DFT results

Calculations on a surface O atom (bonded to H and Zn, and to In of the adsorbate; 0.5 Å above the adsorbate-free surface's top heavy atom) beside the adsorbed product of the step O-H* + In(acac)3 → O-In(acac)2* + Hacac on hydroxylated wurtzite ZnO(0001) surface with 5.6 OH per nm² in bridge sites (coverage 0.92 per nm²) with r2SCAN ΔSCF on r2SCAN+rVV10 geometries (remark: its lab check passed, but had no case like this; the slab has an unscreened polarization field; the product may have lower forms) yield a final-state relaxation term in BE(O 1s) − BE(substrate O 1s) of 1.08 eV.